Computed values

Formula	Space group	Theory	Result
BiSc3Ti5O16	C2/m	r2SCAN	density 4.46 g/cm3; E_hull (compound itself excluded from the hull) 50 meV/atom; crystal binding energy relative to isolated atoms 6.57 eV per atom
Ti9Hf3Na4N16	No. 6	r2SCAN	density 6.12 g/cm3; E_hull (compound itself excluded from the hull) 31 meV/atom; crystal binding energy relative to isolated atoms 6.07 eV per atom; total DOS at the Fermi energy 0.12 per eV per atom